Calculated properties

r2SCAN+U gives CrAmO3 (Pnma) a density of states effective mass for electrons of 5.7 m_e, a conduction band effective density of states N_c at room temperature of 3.5e+20 per cm³, an energy separation to the next conduction band of the same spin of 0.00 eV, a ΔE from CBM to opposite-spin CBM of 1.52 eV, an effective mass of a hole (m*_h) of 3.4 m_e and an effective hole mass for density of states calculations of 2.7 m_e.
r2SCAN+rVV10 gives K3NbSe4 (Pnma) a density of states effective mass for electrons of 2.7 m_e, a conduction band effective density of states N_c at room temperature of 1.1e+20 per cm³, an energy difference between the first and second conduction bands of 0.00 eV, an effective mass of a hole (m*_h) of 2.0 m_e, an effective hole mass for density of states calculations of 1.8 m_e and a valence-band effective DOS at room temperature of 6.2e+19 per cm³.
r2SCAN+U predicts that CsRb2MoF6 (P21/c) has a density of states effective mass for electrons of 0.32 m_e, a conduction band effective density of states N_c at room temperature of 4.6e+18 per cm³, an energy separation to the next conduction band of the same spin of 1.07 eV, a ΔE from CBM to opposite-spin CBM of 0.15 eV, an effective hole mass for density of states calculations of 23 m_e and a valence-band effective DOS at room temperature of 2.7e+21 per cm³.
r2SCAN+U gives FeAlO(PO4) (P21/c) a density of states effective mass for electrons of 0.93 m_e, a conduction band effective density of states N_c at room temperature of 2.2e+19 per cm³, an energy separation to the next conduction band of the same spin of 0.17 eV, an effective hole mass for density of states calculations of 26 m_e, a valence-band effective DOS at room temperature of 3.4e+21 per cm³ and an energy separation to the next valence band of the same spin of 0.06 eV.
r2SCAN+rVV10 gives Na4Ca2SnP4 (Cc) a density of states effective mass for electrons of 0.32 m_e, a conduction band effective density of states N_c at room temperature of 4.5e+18 per cm³, an energy difference between the first and second conduction bands of 0.91 eV, an effective mass of a hole (m*_h) of 0.59 m_e, an effective hole mass for density of states calculations of 0.76 m_e and a valence-band effective DOS at room temperature of 1.7e+19 per cm³.
DFT-r2SCAN predicts that Sc(SeO3)(OH) (P-1) has a density of states effective mass for electrons of 3.6 m_e, a conduction band effective density of states N_c at room temperature of 1.7e+20 per cm³, an energy difference between the first and second conduction bands of 0.07 eV, an effective mass of a hole (m*_h) of 5.3 m_e, an effective hole mass for density of states calculations of 5.4 m_e and a valence-band effective DOS at room temperature of 3.1e+20 per cm³.
r2SCAN+rVV10 gives C8H8N2Br2 (C2/m) a density of states effective mass for electrons of 4.0 m_e, a conduction band effective density of states N_c at room temperature of 2e+20 per cm³, an energy difference between the first and second conduction bands of 0.25 eV, an effective mass of a hole (m*_h) of 8.8 m_e, an effective hole mass for density of states calculations of 13 m_e and a valence-band effective DOS at room temperature of 1.1e+21 per cm³.
DFT-r2SCAN gives Ba4GaSbO8 (Cmmm) a density of states effective mass for electrons of 0.44 m_e, a conduction band effective density of states N_c at room temperature of 7.3e+18 per cm³, an energy difference between the first and second conduction bands of 0.90 eV, an effective mass of a hole (m*_h) of 2.8 m_e, an effective hole mass for density of states calculations of 5.8 m_e and a valence-band effective DOS at room temperature of 3.5e+20 per cm³.
r2SCAN+rVV10 gives N2H4·H2O (P3121) a density of states effective mass for electrons of 1.2 m_e, a conduction band effective density of states N_c at room temperature of 3.4e+19 per cm³, an energy difference between the first and second conduction bands of 0.87 eV, an effective mass of a hole (m*_h) of 8.5 m_e, an effective hole mass for density of states calculations of 14 m_e and a valence-band effective DOS at room temperature of 1.3e+21 per cm³.
r2SCAN+U gives SrLaMnFeO6 (Cm) a density of states effective mass for electrons of 1.0 m_e, a conduction band effective density of states N_c at room temperature of 2.5e+19 per cm³, an energy separation to the next conduction band of the same spin of 1.47 eV, a ΔE from CBM to opposite-spin CBM of 0.17 eV, an effective mass of a hole (m*_h) of 0.76 m_e and an effective hole mass for density of states calculations of 1.7 m_e.
r2SCAN+rVV10 gives Rb3Bi2PuTe6 (C2/m) a density of states effective mass for electrons of 12 m_e, a conduction band effective density of states N_c at room temperature of 9.9e+20 per cm³, an energy separation to the next conduction band of the same spin of 0.00 eV, an effective hole mass for density of states calculations of 18 m_e, a valence-band effective DOS at room temperature of 1.8e+21 per cm³ and an energy separation to the next valence band of the same spin of 0.12 eV.
r2SCAN+rVV10 predicts that C13H20O5 (P21) has a density of states effective mass for electrons of 21 m_e, a conduction band effective density of states N_c at room temperature of 2.5e+21 per cm³, an energy difference between the first and second conduction bands of 0.00 eV, an effective mass of a hole (m*_h) of 24 m_e, an effective hole mass for density of states calculations of 12 m_e and a valence-band effective DOS at room temperature of 1.1e+21 per cm³.
DFT-r2SCAN predicts that CuZn4(TeO3)4Cl2 (P-1) has a density of states effective mass for electrons of 11 m_e, a conduction band effective density of states N_c at room temperature of 9.6e+20 per cm³, an energy separation to the next conduction band of the same spin of 1.94 eV, an effective mass of a hole (m*_h) of 13 m_e, an effective hole mass for density of states calculations of 8.3 m_e and a valence-band effective DOS at room temperature of 5.9e+20 per cm³.
r2SCAN+U gives CrTa3(PO4)6 (R3) a density of states effective mass for electrons of 5.6 m_e, a conduction band effective density of states N_c at room temperature of 3.3e+20 per cm³, an energy separation to the next conduction band of the same spin of 0.00 eV, a ΔE from CBM to opposite-spin CBM of 0.03 eV, an effective hole mass for density of states calculations of 22 m_e and a valence-band effective DOS at room temperature of 2.7e+21 per cm³.
r2SCAN+rVV10 predicts that C18H13BrS (P-1) has a density of states effective mass for electrons of 9.2 m_e, a conduction band effective density of states N_c at room temperature of 7.1e+20 per cm³, an energy difference between the first and second conduction bands of 0.06 eV, an effective mass of a hole (m*_h) of 7.4 m_e, an effective hole mass for density of states calculations of 6.2 m_e and a valence-band effective DOS at room temperature of 3.9e+20 per cm³.
r2SCAN+rVV10 gives CsSmGeS4 (P212121) a density of states effective mass for electrons of 2.8 m_e, a conduction band effective density of states N_c at room temperature of 1.2e+20 per cm³, an energy difference between the first and second conduction bands of 0.00 eV, an effective mass of a hole (m*_h) of 0.98 m_e, an effective hole mass for density of states calculations of 2.3 m_e and a valence-band effective DOS at room temperature of 8.8e+19 per cm³.
DFT-r2SCAN gives NaLiNpO4 (Imma) a density of states effective mass for electrons of 12 m_e, a conduction band effective density of states N_c at room temperature of 9.9e+20 per cm³, an energy separation to the next conduction band of the same spin of 0.00 eV, an effective hole mass for density of states calculations of 40 m_e, a valence-band effective DOS at room temperature of 6.3e+21 per cm³ and an energy separation to the next valence band of the same spin of 0.00 eV.
r2SCAN+rVV10 gives ordered FeTe0.75S0.25 (P4mm) a density of states effective mass for electrons of 6.2 m_e, a conduction band effective density of states N_c at room temperature of 3.8e+20 per cm³, an energy separation to the next conduction band of the same spin of 0.00 eV, an effective mass of a hole (m*_h) of 1.3 m_e, an effective hole mass for density of states calculations of 2.0 m_e and a valence-band effective DOS at room temperature of 7.1e+19 per cm³.
DFT-r2SCAN predicts that LiPmGeO4 (Pbcn) has a density of states effective mass for electrons of 0.48 m_e, a conduction band effective density of states N_c at room temperature of 8.3e+18 per cm³, an energy difference between the first and second conduction bands of 0.47 eV, an effective mass of a hole (m*_h) of 3.6 m_e, an effective hole mass for density of states calculations of 4.6 m_e and a valence-band effective DOS at room temperature of 2.4e+20 per cm³.
DFT-r2SCAN gives BaCuPaS4 (P21/m) a density of states effective mass for electrons of 16 m_e, a conduction band effective density of states N_c at room temperature of 1.7e+21 per cm³, an energy difference between the first and second conduction bands of 0.00 eV, an effective mass of a hole (m*_h) of 0.74 m_e, an effective hole mass for density of states calculations of 2.2 m_e and a valence-band effective DOS at room temperature of 7.9e+19 per cm³.
r2SCAN+rVV10 predicts that Mg2Ga2Se2S3 (P-3m1) has a density of states effective mass for electrons of 0.21 m_e, a conduction band effective density of states N_c at room temperature of 2.3e+18 per cm³, an energy difference between the first and second conduction bands of 0.51 eV, an effective mass of a hole (m*_h) of 2.2 m_e, an effective hole mass for density of states calculations of 4.7 m_e and a valence-band effective DOS at room temperature of 2.6e+20 per cm³.
DFT-r2SCAN gives pyrochlore Lu2Ru2O7 a density of states effective mass for electrons of 1.2 m_e, a conduction band effective density of states N_c at room temperature of 3.2e+19 per cm³, an energy separation to the next conduction band of the same spin of 0.29 eV, an effective mass of a hole (m*_h) of 2.0 m_e, an effective hole mass for density of states calculations of 1.8 m_e and a valence-band effective DOS at room temperature of 6.2e+19 per cm³.
r2SCAN+U gives BaCaFe4O7 (Cc) a density of states effective mass for electrons of 17 m_e, a conduction band effective density of states N_c at room temperature of 1.8e+21 per cm³, an energy separation to the next conduction band of the same spin of 0.00 eV, an effective hole mass for density of states calculations of 27 m_e, a valence-band effective DOS at room temperature of 3.6e+21 per cm³ and an energy separation to the next valence band of the same spin of 0.00 eV.
r2SCAN+rVV10 predicts that In5AtBr4 (C2/m) has a density of states effective mass for electrons of 1.1 m_e, a conduction band effective density of states N_c at room temperature of 2.9e+19 per cm³, an energy difference between the first and second conduction bands of 0.64 eV, an effective mass of a hole (m*_h) of 0.31 m_e, an effective hole mass for density of states calculations of 0.48 m_e and a valence-band effective DOS at room temperature of 8.3e+18 per cm³.
r2SCAN+rVV10 gives C16H13N3O5 (P21) a density of states effective mass for electrons of 8.6 m_e, a conduction band effective density of states N_c at room temperature of 6.4e+20 per cm³, an energy difference between the first and second conduction bands of 0.00 eV, an effective mass of a hole (m*_h) of 4.6 m_e, an effective hole mass for density of states calculations of 9.2 m_e and a valence-band effective DOS at room temperature of 7e+20 per cm³.
r2SCAN+rVV10 gives C2H7N3O3 (Pna21) a density of states effective mass for electrons of 8.8 m_e, a conduction band effective density of states N_c at room temperature of 6.6e+20 per cm³, an energy difference between the first and second conduction bands of 0.00 eV, an effective mass of a hole (m*_h) of 6.8 m_e, an effective hole mass for density of states calculations of 10 m_e and a valence-band effective DOS at room temperature of 7.9e+20 per cm³.
r2SCAN+rVV10 predicts that C14H15N5S (P-1) has a density of states effective mass for electrons of 7.5 m_e, a conduction band effective density of states N_c at room temperature of 5.2e+20 per cm³, an energy difference between the first and second conduction bands of 0.15 eV, an effective mass of a hole (m*_h) of 2.1 m_e, an effective hole mass for density of states calculations of 2.2 m_e and a valence-band effective DOS at room temperature of 8.2e+19 per cm³.
r2SCAN+rVV10 predicts that Na2SnGeP2 (P3m1) has a density of states effective mass for electrons of 1.1 m_e, a conduction band effective density of states N_c at room temperature of 3e+19 per cm³, an energy difference between the first and second conduction bands of 0.76 eV, an effective mass of a hole (m*_h) of 0.47 m_e, an effective hole mass for density of states calculations of 2.8 m_e and a valence-band effective DOS at room temperature of 1.2e+20 per cm³.
DFT-r2SCAN predicts that Ac3PtO6 (P2/m) has a density of states effective mass for electrons of 7.7 m_e, a conduction band effective density of states N_c at room temperature of 5.3e+20 per cm³, an energy separation to the next conduction band of the same spin of 2.38 eV, an effective mass of a hole (m*_h) of 4.3 m_e, an effective hole mass for density of states calculations of 5.4 m_e and a valence-band effective DOS at room temperature of 3.2e+20 per cm³.
DFT-r2SCAN gives KTlMg2F6 (P4/mmm) a density of states effective mass for electrons of 2.4 m_e, a conduction band effective density of states N_c at room temperature of 9.4e+19 per cm³, an energy difference between the first and second conduction bands of 1.50 eV, an effective mass of a hole (m*_h) of 1.5 m_e, an effective hole mass for density of states calculations of 4.7 m_e and a valence-band effective DOS at room temperature of 2.5e+20 per cm³.
r2SCAN+U gives NiAuF6 (R-3) a density of states effective mass for electrons of 5.1 m_e, a conduction band effective density of states N_c at room temperature of 2.9e+20 per cm³, an energy separation to the next conduction band of the same spin of 0.32 eV, a ΔE from CBM to opposite-spin CBM of 0.03 eV, an effective mass of a hole (m*_h) of 4.9 m_e and an effective hole mass for density of states calculations of 4.1 m_e.
r2SCAN+rVV10 gives C11H12FIN4O3 (P1) a density of states effective mass for electrons of 3.5 m_e, a conduction band effective density of states N_c at room temperature of 1.6e+20 per cm³, an energy difference between the first and second conduction bands of 0.57 eV, an effective mass of a hole (m*_h) of 3.0 m_e, an effective hole mass for density of states calculations of 3.2 m_e and a valence-band effective DOS at room temperature of 1.4e+20 per cm³.